First-principles data

wurtzite-stannite MgCu<sub>2</sub>SiS<sub>4</sub>, substitutional Re impurity at the Cu site, 1 out of 8 by TM (remark: doubtful: differences from other cells or methods may come from unequal k-meshes, smearings or other settings) => maximum local spin moment 1.111 μB